{"formula": "CoPd3", "sg": "Pm-3m, no. 221", "xc": "SevenNet-l3i5 (machine-learned potential)", "V/N [Å3/atom]": 14.5}